Crystal; Symmetry; Case; Method; Formation energy with Fermi level at valence band top (charge +1) [eV]; Formation energy with Fermi level at valence band top (charge -1) [eV]
InSiSe3; C2/m; chlorine on the selenium site, 4i, frac. coords. 0.31 0 0.39, growth conditions minimizing the defect's E_form; r2SCAN+rVV10 with HSE06 band edges; -0.08; 2.05